When triclinic In2Al2As2SbP in No. 1 (ordering with P1 symmetry, 56% of pairs unlike) is calculated with LAK (remark: doubtful: it includes the strain energy of another functional's geometry), the formation energy from the elements is -0.44 eV/atom. When L12 Ni3Pt in No. 221 is calculated with PBE, the mean atomic volume is 12.2 Å³/atom. When orthorhombic MgCdZn2O4 in No. 44 is calculated with mBJ (remark: doubtful: the cells may differ in a second way, such as a distortion that only some of them made, so their differences needn't come from the stated change), the directional harmonic mean hole mass ⟨1/mh*⟩⁻¹ is 1.341 m_e. We ran RPBE on monoclinic ordered In0.75Al0.25N in No. 8 (ε_biax = -1.5% in the (001) plane) and found that its directional harmonic mean hole mass ⟨1/mh*⟩⁻¹ is 0.173 m_e, its strain energy is 4.359 meV/atom and its avg. in-plane stress (+ = tension) is -3.167 GPa. We ran r2SCAN+D3(BJ) on SnPt2Se6 in P-3m1 (+1% biaxial strain in the (0001) plane) and found that its mean atomic volume is 22.8 Å³/atom. We ran PET-OMat-S (machine-learned potential) on trigonal Pb3C2Ge in No. 156 and found that its mean atomic volume is 23.3 Å³/atom. We ran PET-OMat-S (machine-learned potential) on LaMn2Si2 in I4/mmm (+1.5% biaxial strain in the (001) plane) and found that its strain energy is 3.571 meV/atom and its avg. in-plane stress (+ = tension) is 2.245 GPa. We ran PBEsol on HfSnSe4 in Imma (on the lattice of HfSnS4) (remark: without LO-TO splitting) and found that its highest-frequency Γ mode without LO–TO splitting is 238 1/cm. We ran PBE+D3 on monoclinic Sn3GeSi2N8 in No. 6 (ε_biax = -3.6% in the (001) plane) and found that its calculated Eg is 1.12 eV. We ran PBEsol on cubic perovskite potassium bismuthate and found that its formation energy from the elements is -1.17 eV/atom. When Se3As2S11 in P-1 is calculated with PET-OMat-S+D3(BJ) (machine-learned potential), the formation energy from the elements is 0.15 eV/atom. When SnSiO4 in I-4 is calculated with SevenNet-0 (machine-learned potential), the mean atomic volume is 19.0 Å³/atom.